According to DFT (PBEsol), Zr-doped rutile TiO2 (4 Zr replacing Ti in 8 formula units) (one special quasirandom structure, relaxed to zero stress, P1, a ≤ b in the ideal rutile setting) (remark: not checked against measurements) has a cell parameter a of 4.729 Å, a b-axis lattice constant of 4.731 Å, a unit cell parameter c of 3.100 Å, a volume per f.u. of 34.68 Å3 and a maximum deviation of the cell angles from 90° of 0.6 degrees. According to DFT (PBEsol), cubic zinc-blende ZnO with 25% of the cations substituted by Sr (cell and ions relaxed to zero stress, single Zn36Sr12O48 SQS cell) (remark: not checked against measurements) has a unit-cell parameter a of 4.752 Å. According to r²SCAN+rVV10, wurtzite AlN with Zr on 6.25% of the cation sites and compensating vacancies on 2.08% of the cation sites ((0001) film at +1% biaxial strain, one quasi-random Al44Zr3N48 cell) (remark: not checked against measurements) has a unit-cell parameter a of 3.180 Å and a c lattice parameter of 4.921 Å. According to DFT (PBEsol), rutile TiO2 with 1 Ge for Ti in 8 formula units ((001) film at -2% biaxial strain, space group C2/m, the ideal rutile cell's axes a ≤ b) (remark: not checked against measurements) has a cell parameter a of 4.484 Å, a b-axis lattice constant of 4.484 Å, a unit cell parameter c of 2.977 Å, a volume per f.u. of 29.94 Å3 and a maximum deviation of the cell angles from 90° of 0.3 degrees. At the DFT-LDA level, TiO2 anatase ((100) film at +3% biaxial strain, space group Imma, the ideal anatase cell's axes) (remark: not checked against measurements) shows a cell parameter a of 3.652 Å, a b-axis lattice constant of 3.855 Å, a unit cell parameter c of 9.745 Å and a volume per f.u. of 34.29 Å3. According to DFT-LDA, Y-substituted Al0.67Sc0.33N in the layered hexagonal phase, kept flat, with Y at 8.33% cation-site occupancy (Al28Sc16Y4N48 SQS supercell, one configuration, coherent with wurtzite (0001) at +1% biaxial strain) (remark: not checked against measurements) has a unit-cell parameter a of 3.343 Å and a c lattice parameter of 4.445 Å. At the DFT-LDA level, rutile-type TiO2 with 1 Ca on the Ti sublattice and 2 F on the O sublattice per 16-formula-unit cell (lowest-energy arrangement identified, zero stress, space group P1, ideal rutile cell setting with a ≤ b) (remark: not checked against measurements; the rutile cell can't hold a distortion that may lower it) shows a cell parameter a of 4.577 Å, a b-axis lattice constant of 4.581 Å, a unit cell parameter c of 2.958 Å, a volume per f.u. of 31.01 Å3 and a maximum deviation of the cell angles from 90° of 0.4 degrees. According to DFT (PBEsol), wurtzite ZnO with indium substituted on 4.17% of cation sites and a compensating cation-vacancy concentration of 2.08% of cation sites (cell and ions relaxed to zero stress, single Zn45In2O48 SQS cell) (remark: not checked against measurements) has a unit-cell parameter a of 3.248 Å and a c lattice parameter of 5.205 Å. At the r²SCAN+rVV10 level, w-AlN:Sc with Sc at 41.7% of cation sites ((0001) film, biaxial strain ε = -2%, one quasi-random cation arrangement in an Al28Sc20N48 cell) (remark: not checked against measurements) shows a unit-cell parameter a of 3.242 Å and a c lattice parameter of 5.123 Å. At the r2SCAN meta-GGA level, wurtzite-structure GaN containing 16.7 at.% beryllium and 16.7 at.% silicon relative to total cations (cell and ions relaxed to zero stress, single Ga32Be8Si8N48 SQS cell) (remark: not checked against measurements) shows a unit-cell parameter a of 3.091 Å and a c lattice parameter of 5.022 Å. According to r2SCAN meta-GGA, Mg-Nb co-doped h-BN-like GaN (4.17% Mg, 2.08% Nb of cation sites), constrained to be planar (cell and ions relaxed to zero stress, single Ga45Mg2NbN48 SQS cell) (remark: not checked against measurements) has a unit-cell parameter a of 3.317 Å and a c lattice parameter of 4.730 Å. At the DFT-LDA level, Pca2₁ Hf0.5Zr0.5O2 with 6.25% Ge on the cation sites ((111) film, biaxial strain ε = +2%, one quasi-random cation arrangement in a Hf15Zr15Ge2O64 cell) (remark: not checked against measurements) shows a unit-cell parameter a of 5.265 Å, a b lattice parameter of 5.009 Å and a c lattice parameter of 5.025 Å.